{"compound": "MoMgTeO6", "space_group": "P2_12_12", "method": "r2SCAN", "magnetization M [μ_B/atom]": 0.00}
{"compound": "SiHF3", "space_group": "Cmc2_1", "method": "r2SCAN+rVV10", "magnetization M [μ_B/atom]": 0.00}
{"compound": "CdPbOCl2", "space_group": "C2/m", "method": "HSE06", "magnetization M [μ_B/atom]": 0.00}
{"compound": "Pd3In", "space_group": "P63/mmc", "method": "PBE", "magnetization M [μ_B/atom]": 0.00}
{"compound": "Ni2VSb2", "space_group": "I-42d", "method": "r2SCAN+rVV10", "magnetization M [μ_B/atom]": 0.00}
{"compound": "Rh3Te4", "space_group": "R-3m", "method": "r2SCAN+rVV10", "magnetization M [μ_B/atom]": 0.00}
{"compound": "Au3BiBr6", "space_group": "R-3", "method": "r2SCAN+D4", "magnetization M [μ_B/atom]": 0.00}
{"compound": "Y2Te2S", "space_group": "R-3m", "method": "r2SCAN+rVV10", "magnetization M [μ_B/atom]": 0.00}
{"compound": "GaCsCl4", "space_group": "P2_1/m", "method": "optB86b-vdW", "magnetization M [μ_B/atom]": 0.00}
{"compound": "Ru4LaSrAs4", "space_group": "P4/mmm", "method": "r2SCAN", "magnetization M [μ_B/atom]": 0.00}
{"compound": "Mo2VN3", "space_group": "P6_3/mcm", "method": "r2SCAN", "magnetization M [μ_B/atom]": 0.00}
{"compound": "KFeCr4Se8", "space_group": "F-43m", "method": "r2SCAN", "magnetization M [μ_B/atom]": 0.50}
{"compound": "SnGd3C", "space_group": "Pm-3m", "method": "r2SCAN", "magnetization M [μ_B/atom]": 4.37}
{"compound": "RuNi2Ta2", "space_group": "I4/mmm", "method": "r2SCAN", "magnetization M [μ_B/atom]": 0.00}
{"compound": "AuPr2Cs3Te4", "space_group": "P-3m1", "method": "PBE", "remark": "4f moments left out", "magnetization M [μ_B/atom]": 0.00}
{"compound": "D022 Al3Ti", "method": "PBE", "magnetization M [μ_B/atom]": 0.00}
{"compound": "ScCuS2", "space_group": "P3m1", "method": "HSEsol", "magnetization M [μ_B/atom]": 0.00}
{"compound": "SrCa2Br6", "space_group": "P-31m", "method": "PBE", "magnetization M [μ_B/atom]": 0.00}
{"compound": "CoBrCl", "space_group": "Pna2_1", "method": "r2SCAN+U+rVV10", "magnetization M [μ_B/atom]": 0.00}
{"compound": "Sr6Sb3P", "space_group": "R-3c", "method": "r2SCAN+rVV10", "magnetization M [μ_B/atom]": 0.00}
{"compound": "AuLiO", "space_group": "I4/mmm", "method": "r2SCAN", "magnetization M [μ_B/atom]": 0.00}
{"compound": "VCa2O4", "space_group": "Cmce", "method": "r2SCAN+U", "remark": "the magnetic order is undecided", "magnetization M [μ_B/atom]": 0.00}
{"compound": "RuTiSrNaO6", "space_group": "P-1", "method": "r2SCAN+U", "magnetization M [μ_B/atom]": 0.00}
{"compound": "Mn4O5", "space_group": "I4/m", "method": "r2SCAN", "magnetization M [μ_B/atom]": 0.00}